First-principles data

YZr4Ru5 (space group #166); r2SCAN; heat of formation: -0.65 eV/atom
Ti4WC5 (space group #166); r2SCAN+rVV10; heat of formation: -0.83 eV/atom
Sr3In2UO9 (space group #14); r2SCAN; heat of formation: -2.84 eV/atom
Lu12Sb3PO28 (space group #12); r2SCANh; heat of formation: -3.25 eV/atom